DFT results

PtPdGe4 (P4/mmm, #123) | HSE06 (remark: without LO-TO splitting) | highest-frequency Γ mode without LO–TO splitting 209 cm^-1